## gas-phase reaction P(iBu)3 → P(iBu)2 + iBu
PBE0-D3(BJ) results
enthalpy of bond dissociation at 298 K: 288.2 kJ/mol
ΔrS(298 K, 1 bar): 220 J/(mol K)

## gas-phase reaction ZnMe(NMe2) → Zn(NMe2) + Me
ωB97M-V//PBE0-D3(BJ) results
remark: this method missed its lab check
enthalpy of bond dissociation at 298 K: 320.5 kJ/mol
ΔG<sub>rxn</sub> at 298 K and 1 bar: 276 kJ/mol
ΔG<sub>rxn</sub> at 500 K and 1 bar: 243 kJ/mol
ΔG<sub>rxn</sub> at 700 K and 1 bar: 210 kJ/mol

## gas-phase reaction Ba(OMe)2 → Ba(OMe) + OMe
ωB97M(2)//PBE0-D3(BJ) results
remark: not checked against measurements
enthalpy of bond dissociation at 298 K: 376.3 kJ/mol

## the gas-phase reaction BiMe2(NEt2) → BiMe2 + NEt2
PBE0-D3(BJ) results
remark: not checked against measurements
enthalpy of bond dissociation at 298 K: 164.1 kJ/mol
ΔrS(298 K, 1 bar): 191 J/(mol K)